Calculated properties

SiO2 (amorphous, 1.4 free OH/nm²), one impact of a neutral 25 eV Ar atom, incident along the normal, aimed at a point 0.1 Å from the middle of the widest gap between the top atoms, on a line that passes 0.78 Å from O 3.4 Å below the top and 1.48 Å from Si 3.7 Å below the top, slab at 0 K, depths below the host's highest atom, negative above it / r2SCAN molecular dynamics (remark: the total energy wasn't well conserved; one trajectory, not a mean; a learned potential made the glass) / gain in potential energy (at 34.4 fs) 8.53 eV / gain in potential energy (at 47.3 fs) 14.58 eV / gain in potential energy (at 137.3 fs) 13.40 eV / gain in potential energy (at 183.8 fs) 9.62 eV / gain in potential energy (at 213.8 fs) 8.61 eV / gain in potential energy (at 258.8 fs) 8.80 eV